Within SCAN, VPtTe4 (space group #164) is found to have a near-Fermi-level density of states (DOS, window half-width ≈ 0.2 eV) of 0.562 states/eV per atom, a spin polarization near the Fermi level of 55.78 % and a highest spin moment of any atom of 2.073 μB.
Ba2VNbO6 (space group #123) was studied in GGA-PBE, where its near-Fermi-level density of states (DOS, window half-width ≈ 0.2 eV) equals 0.281 states/eV per atom and its spin polarization near the Fermi level equals 54.27 %.
Within GGA-PBEsol, TaW2MoC4 (space group #38) is found to have a near-Fermi-level density of states (DOS, window half-width ≈ 0.2 eV) of 0.370 states/eV per atom.
Within rSCAN, AlSb (aluminium antimonide) (space group #194) is found to have a near-Fermi-level density of states (DOS, window half-width ≈ 0.2 eV) of 0.316 states/eV per atom and a ⟨vF⟩ of 8.357 10⁵ m/s.
Within GGA-PBEsol, W4MoN5 (space group #187) (-2% equibiaxial strain in (0001)) is found to have a near-Fermi-level density of states (DOS, window half-width ≈ 0.2 eV) of 0.484 states/eV per atom, an E_strained − E_unstrained of 19.32 meV atom⁻¹ and a mean biaxial stress (tension positive) of -15.98 GPa.
Within r²SCAN, HfTiVN3 (space group #156) is found to have a near-Fermi-level density of states (DOS, window half-width ≈ 0.2 eV) of 0.481 states/eV per atom.
Within WC, CuAl (space group Pm-3m) is found to have a near-Fermi-level density of states (DOS, window half-width ≈ 0.2 eV) of 0.347 states/eV per atom and a ⟨vF⟩ of 8.410 10⁵ m/s.
Within GGA-PBE, ZrTiGe2 (space group #187) is found to have a near-Fermi-level density of states (DOS, window half-width ≈ 0.2 eV) of 0.230 states/eV per atom and a ⟨vF⟩ of 3.705 10⁵ m/s.
Within MS2, a sheet of NbSSe is found to have a near-Fermi-level density of states (DOS, window half-width ≈ 0.2 eV) of 0.649 states/eV per atom.
A nanosheet of MoS2 (moly disulfide) (in the unit cell of TaS2) was studied in GGA-PBEsol, where its near-Fermi-level density of states (DOS, window half-width ≈ 0.2 eV) equals 0.399 states/eV per atom.
Within GGA-PBE, FeCrSi2 (space group #4) is found to have a near-Fermi-level density of states (DOS, window half-width ≈ 0.2 eV) of 0.764 states/eV per atom, a spin polarization near the Fermi level of -15.87 % and a highest spin moment of any atom of 0.697 μB.
Within r²SCAN, HfTaAlC (space group #164) is found to have a near-Fermi-level density of states (DOS, window half-width ≈ 0.2 eV) of 0.300 states/eV per atom.